DFT results

When an O atom (bonded to 2 Ga and 1 Zn; 3.06 Å from the defect) at an O vacancy holding one H (charge +1; as H on metal; the missing O was bonded to 2 Ga and 1 Zn; nearest metals Zn at 1.7 Å, Ga at 1.8 Å, Ga at 3.1 Å, Ga at 3.3 Å and Ga at 3.3 Å) in Ga-Zn-O in the amorphous phase (Ga:Zn at. ratio 2:1) is calculated with DFT-r2SCAN (remark: not checked against measurements; a learned potential made the glass; without the cell's charged background, about 0.2 eV higher per unit of positive charge; with the core hole its sign may differ), the initial-state O 1s binding-energy shift (relative to its element's mean in the defect-free film) is -0.11 eV and the initial-state O 1s binding-energy shift (relative to the same atom without the defect) is -0.15 eV.
When an untwisted (0°) bilayer of CdCl2 atop HfSe2 under in-plane interlayer translation from AbC AbC to AbC BcA (stacking listed bottom to top, anions in uppercase, layers strained to a common in-plane lattice constant) is calculated with HSE06-D3(BJ) on r2SCAN+rVV10 geometries (remark: not checked against measurements), the change in the electrostatic potential step (vacuum above minus below) is -32.9 mV and the switchable 2D polarization (half the magnitude of the change in the vertical dipole per area) is 0.146 pC/m.
We ran HSE06 ΔSCF on r2SCAN+rVV10 geometries on an O atom (bonded to H and C; donating an H bond to O) of intact adsorbed acetylacetone (enol) on bare zinc-blende ZnS(110) (adsorbed at a surface density of 0.82 × 10¹⁴ per cm²) (remark: its lab check passed, but had no case like this) and found that its core-level O 1s binding energy (from the vacuum level of the adsorbate-free surface, calibrated to one measured line) is 539.24 eV.
When the etch step (*O)3SiF + H2O(g) → (*O)2SiF(OH) + *OH (H2O breaking the Si-O back bond) on amorphous SiO2 with 1.4 free OH per nm² (at the Si that starts bonded to F at 1.58, O at 1.63, O at 1.63 and O at 1.65 Å, whose 1.65 Å bond breaks, 1.45 nm² cell) is calculated with transition-state theory on r2SCAN+rVV10 (remark: this method missed its lab check on barriers; a higher saddle may lie on the way; one patch of a glass that a learned potential made; one site of one small amorphous model; the barrier may be largely the molecule's release from another site; the surface is metastable, as it has a lower form), the log10 of the rate of crossing the barrier in s⁻¹ (from the gas at 1 Torr, per free site, 250 °C) is -2.6, the log10 of the rate of crossing the barrier in s⁻¹ (from the gas at 1 Torr, per free site, 600 °C) is -0.9, the log10 of the rate constant of crossing the barrier in s⁻¹ (from the adsorbed state, 25 °C) is -9.2, the log10 of the rate constant of crossing the barrier in s⁻¹ (from the adsorbed state, 250 °C) is 0.2 and the log10 of the rate constant of crossing the barrier in s⁻¹ (from the adsorbed state, 600 °C) is 5.1.
We ran LAK on r2SCAN geometries on an O atom (bonded to 3 In, 1 Ga and 1 Zn at 1.92 to 2.51 Å) in amorphous In-Ga-Zn oxide (In:Ga:Zn = 3:2:1) (defect-free, quenched sample 5) (remark: such values missed their lab check; a learned potential made the glass) and found that its quadrupole coupling C_Q of ¹⁷O is 2.95 MHz.
When C_O-H complex near the a-SiO2/a-InGaZnO4 interface (depth in a-InGaZnO4 = 6.7 Å, relative to interface 2) is calculated with HISS (remark: one site in one model; includes a wider rearrangement of the stack; an unsure charge correction; not checked against measurements), the binding energy (positive if bound) relative to a free H atom (charge +4 before and after) is 1.93 eV and the binding energy (positive if bound) relative to a free H atom (Fermi level at the CBM of amorphous InGaZnO4) is 2.99 eV.
We ran DFT-HSE06 on an O vacancy with added N near the interface of amorphous ZrO2 on amorphous Al2O3 (0.1 Å into the amorphous Al2O3 from interface 1) (remark: one site in one model; a metastable level; this method missed its lab check) and found that its transition level above valence band of amorphous ZrO2 (+1/0) is 2.90 eV.
We ran r2SCAN+rVV10 on a surface Si atom (bonded to 3 Si and 4 Ti, and to Si of the adsorbate; 0.1 Å above the adsorbate-free surface's top heavy atom) beside reacted SiMeCl3 (split into CH3Cl2Si (on Si and Ti) and Cl (on Ti)) on bare C54-TiSi2(001) (coverage 0.64 per nm²) (remark: the thin slab distorts; the surface is metastable, as it has a lower form; other products may be lower) and found that its shortest bond length Si-Si is 2.55 Å, its longest bond length Si-Si is 2.62 Å, its shortest bond length Si-Ti is 2.63 Å, its longest bond length Si-Ti is 2.95 Å and its bond length Si-Si (to the adsorbate) is 2.36 Å.
We ran r2SCAN+rVV10 on an antiparallel bilayer of CdI2-type CaBr2 in AbC CbA stacking (registry given bottom first, anions in caps) (remark: not checked against measurements) and found that its energy relative to AbC AcB stacking is 62.72 meV per unit cell and its interlayer spacing between the facing atomic planes is 3.899 Å.
We ran collision-limit rate theory on PBE0-D3(BJ)//ωB97X-D3(BJ) on the gas-phase conversion of InF3 to In(OOH)F2 via protonolysis by H2O2 with release of HF (remark: the same calculation in ωB97M-V missed its lab check on rates; no saddle was found, and the real rate may be far lower) and found that its log10 of an upper bound on the rate constant in cm³ molecule⁻¹ s⁻¹ (100 °C, high-pressure limit) is -13.0, its log10 of an upper bound on the rate constant in cm³ molecule⁻¹ s⁻¹ (200 °C, high-pressure limit) is -12.2, its log10 of an upper bound on the rate constant in cm³ molecule⁻¹ s⁻¹ (300 °C, high-pressure limit) is -11.7 and its log10 of an upper bound on the rate constant in cm³ molecule⁻¹ s⁻¹ (400 °C, high-pressure limit) is -11.3.
We ran harmonic transition-state theory on RPBE//rev-vdW-DF2 on N2H4* + Br* → NH2NH* + HBr* on Mo(321) (6.3 Br/nm² precoverage) (surface cell area 1.11 nm²) (remark: the layer rearranges into a higher form than its reference, and a lower one may exist) and found that its log10 of the forward rate constant in s⁻¹ (200 °C, per site at unit coverages) is -5.5, its log10 of the forward rate constant in s⁻¹ (300 °C, per site at unit coverages) is -2.2, its log10 of the forward rate constant in s⁻¹ (400 °C, per site at unit coverages) is 0.1 and its log10 of the backward rate constant in s⁻¹ (300 °C, per site at unit coverages) is 2.6.
We ran LAK on r2SCAN geometries on a Ga atom (bonded to 4 O; 3.29 Å from the defect) at an O vacancy with one H 2.2 Å away (charge -1; as H on metal; the missing O was bonded to 1 In, 1 Ga and 1 Zn; the metals nearest to the vacant site are In at 1.6 Å, Ga at 1.7 Å, Zn at 2.5 Å, Zn at 2.7 Å and Ga at 3.7 Å) in a-InGaZnO4 (remark: such values missed their lab check; a learned potential made the glass; metals trap two of the electrons, and in HSE06 such forms are almost never as stable as charge +1) and found that its quadrupole coupling C_Q of ⁷¹Ga is 9.1 MHz.
We ran rev-vdW-DF2 on r2SCAN+rVV10 geometries on one H atom on free-standing graphene with a single C vacancy whose 3 rim atoms are replaced by N (remark: barely checked against measurements) and found that its binding energy (at its deepest site, against the free atom, positive if bound) is 4.85 eV, its energy relative to ½ H2 (at its deepest site) is -2.43 eV and its energy relative to an adatom on the pristine sheet (at its deepest site) is -3.91 eV.
We ran r2SCAN with HSE06 band edges on Cr at an interstitial site in ordered ZnSe0.25S0.75 [P-43m] (alloy with ordered site occupancies) (remark: a lower state may be missing) and found that its lowest stable charge is 0.00 e.
When the reaction ZrF* + H* → Zr* + HF* on Al-terminated D023-ZrAl3(110) is calculated with harmonic transition-state theory on rev-vdW-DF2 (remark: this method missed its lab check on barriers; the saddle is only one stage's, and another may be higher; DFT didn't follow the whole path), the log10 of the forward rate constant in s⁻¹ (200 °C, per site at unit coverages) is -15.4, the log10 of the forward rate constant in s⁻¹ (300 °C, per site at unit coverages) is -10.4, the log10 of the forward rate constant in s⁻¹ (400 °C, per site at unit coverages) is -6.9 and the log10 of the backward rate constant in s⁻¹ (300 °C, per site at unit coverages) is 12.5.
When a Cl atom (bonded to Sn; Cl-Sn 2.33 Å; one of 3 alike) of intact adsorbed SnCl4 on OH- and H-passivated Si(100)-2×1 (one of each per dimer, OH lining one side of the row and H the other) (adsorbed at a surface density of 0.85 × 10¹⁴ per cm²) is calculated with r2SCAN ΔSCF on r2SCAN+rVV10 geometries (remark: not checked against measurements; the surface is metastable, as it has a lower form; at best metastable, as a reacted form is lower), the initial-state part of the Cl 2p3/2 shift (relative to Cl bonded to Sn in gaseous SnCl4) is -0.88 eV.